According to r2SCAN, MnCuBaSe3 (space group #63) has an energy of formation of -1.2 eV/atom. At the HSE06 level, Mn3Fe3Ni4 (space group P4/mmm) (remark: doubtful: it includes the strain energy of another functional's geometry) shows an energy of formation of 0.2 eV/atom. According to PBEsol, Sc4Li2AlGa3 (space group Amm2) has an energy of formation of -0.4 eV/atom. According to r2SCAN+SOC, AgIrMoW (space group #25) has an energy of formation of 0.2 eV/atom. At the HSE06 level, Ga4SrO7 (space group #15) shows an energy of formation of -2.2 eV/atom. At the HSE06 level, WMoAg4O8 (space group #216) shows an energy of formation of -1.2 eV/atom. At the r2SCAN level, thallium thiogallate (TlGaS2) (space group #23) shows an energy of formation of -0.4 eV/atom. At the PET-OMat-S (machine-learned potential) level, Ta2Te3 (space group P21/m) (remark: doubtful: it relaxed to a cell whose proportions differ from the given one's by over 8%) shows an energy of formation of -0.3 eV/atom. At the HSE06 level, AlGa3B3N7 (space group #160) shows an energy of formation of -0.6 eV/atom. At the revTPSS level, Mo2STe2Se (space group #6) (remark: doubtful: it includes the strain energy of another functional's geometry) shows an energy of formation of -0.5 eV/atom. At the revTPSS level, K2HfH6 (space group P-62m) (remark: doubtful: it includes the strain energy of another functional's geometry) shows an energy of formation of -0.4 eV/atom. According to r2SCAN, InAl3O6 (space group #8) has an energy of formation of -2.9 eV/atom. According to r2SCAN, SnAg2S2Se (space group #36) has an energy of formation of -0.3 eV/atom. At the WC level, BaNi2P3 (space group P21/c) (remark: doubtful: it includes the strain energy of another functional's geometry) shows an energy of formation of -0.7 eV/atom. According to PET-OMat-S (machine-learned potential), La8P4SeS2 (space group C2/m) has an energy of formation of -1.7 eV/atom. At the r2SCAN level, Co4CuAl5 (space group P4/mmm) shows an energy of formation of -0.5 eV/atom.